DFT results

| crystal | case | method | remark | size of the largest atomic magnetic moment antiparallel to the main moment, integrated over its PAW sphere [μB] | largest site-projected magnetic moment, absolute value within its PAW sphere [μB] |
|---|---|---|---|---|---|
| one N₂ molecule on free-standing graphene with a hexagonal pore made by removing one C6 ring | in its physisorption well | HSE06-D3(BJ) on r2SCAN+rVV10 geometries | the molecule can also react with the sheet | 0.58 | 0.58 |